ωB97M-V//ωB97X-D3(BJ) predicts that the pre-reactive complex for the oxidative addition reaction NiCl$_{2}$ + HCl → NiHCl$_{3}$ in the gas phase (S = 1) (remark: not checked against measurements) has a ΔH(298 K) relative to separated reactants of -37.0 kJ mol⁻¹.
r²SCAN-D4//ωB97X-D3(BJ) gives the pre-reaction complex of the gas-phase protolysis MoOCl$_{3}$ + CH$_{3}$OH → MoO(CH$_{3}$O)Cl$_{2}$ + HCl (spin multiplicity 2) (remark: not checked against measurements) a ΔH(298 K) relative to separated reactants of -95.2 kJ mol⁻¹.
PBE0-D3(BJ)//ωB97X-D3(BJ) gives the reactant complex of the gas-phase ligand exchange WF6 + AlH(CH3)2 → WHF5 + Al(CH3)2F (singlet) (remark: not checked against measurements) a ΔH(298 K) relative to separated reactants of -14.9 kJ mol⁻¹.
r²SCAN-D4//ωB97X-D3(BJ) predicts that the product complex of the gas-phase protolysis Rh(CH2CHCH2)3 + CH3CH(CH3)OH → Rh(CH3CH(CH3)O)(CH2CHCH2)2 + CH3CHCH2 (singlet state) (remark: not checked against measurements) has a ΔH(298 K) relative to separated reactants of 5.5 kJ mol⁻¹.
PW6B95-D3(BJ)//ωB97X-D3(BJ) gives an intermediate of the gas-phase ligand exchange MoO2Cl2 + BH3 → MoH(O)2Cl + BH2Cl (singlet, with both the old and the new bonds) (remark: not checked against measurements) a ΔH(298 K) relative to separated reactants of -50.5 kJ mol⁻¹.
PW6B95-D3(BJ)//ωB97X-D3(BJ) gives the precursor complex for the gas-phase IrCl3 + SiH2 → Ir(SiH2Cl)Cl2 insertion (triplet) (remark: not checked against measurements; strong spin-orbit coupling is left out) a ΔH(298 K) relative to separated reactants of -285.3 kJ mol⁻¹.
ωB97M-V//ωB97X-D3(BJ) (ωB97X-V for some structures) predicts that the reactant complex of the gas-phase oxidative addition Ru(cymene) + NH3 → RuH(cymene)(NH2) (triplet; cymene: p-cymene) (remark: not checked against measurements) has a ΔH(298 K) relative to separated reactants of -92.7 kJ mol⁻¹.
r²SCAN-D4//ωB97X-D3(BJ) predicts that an intermediate of the gas-phase ligand exchange Pt(MeCp)(CH3)3 + AlCl3 → Pt(CH3)3Cl + Al(MeCp)Cl2 (singlet state, after bond formation but before bond cleavage) (remark: not checked against measurements) has a ΔH(298 K) relative to separated reactants of -99.2 kJ mol⁻¹.